{"formula": "CoNiSi2", "sg": "Pmn21", "case": "-1.5% biaxial strain in the (100) plane, other dimensions held", "xc": "GGA-PBE", "density of states N(E) averaged over approximately E_F ± 0.2 eV [states/eV per atom]": 0.333, "average of the two in-plane principal stresses (tension taken as positive) [GPa]": -6.447}
{"formula": "TaNbGe4", "sg": "F222", "xc": "LDA", "density of states N(E) averaged over approximately E_F ± 0.2 eV [states/eV per atom]": 0.355}
{"formula": "antiperovskite Cr3GaN", "sg": "Pm-3m", "case": "+3% uniaxial strain along [111]", "xc": "TPSS", "density of states N(E) averaged over approximately E_F ± 0.2 eV [states/eV per atom]": 1.028}
{"formula": "TaNb2N3", "sg": "No. 187", "xc": "rSCAN", "density of states N(E) averaged over approximately E_F ± 0.2 eV [states/eV per atom]": 0.072}
{"formula": "TaWS2Se2", "sg": "No. 156", "case": "+3% biaxial strain in the (0001) plane, other dimensions held", "xc": "PBE+D3(BJ)", "density of states N(E) averaged over approximately E_F ± 0.2 eV [states/eV per atom]": 0.436, "strain energy [meV per atom]": 25.15, "average of the two in-plane principal stresses (tension taken as positive) [GPa]": 6.743}
{"formula": "WTiC2", "sg": "No. 187", "xc": "LDA (VWN)", "density of states N(E) averaged over approximately E_F ± 0.2 eV [states/eV per atom]": 0.369, "average v_F [10⁵ m/s]": 6.087}
{"formula": "PtCu4", "sg": "No. 166", "case": "+1% biaxial strain in the (0001) plane", "xc": "rSCAN", "density of states N(E) averaged over approximately E_F ± 0.2 eV [states/eV per atom]": 0.328}
{"formula": "Ta3MoO6", "sg": "No. 146", "case": "+1% uniaxial strain along [0001]", "xc": "GGA-PBEsol", "density of states N(E) averaged over approximately E_F ± 0.2 eV [states/eV per atom]": 0.531, "strain energy [meV per atom]": 1.093, "uniaxial normal stress (compression negative) [GPa]": 3.478}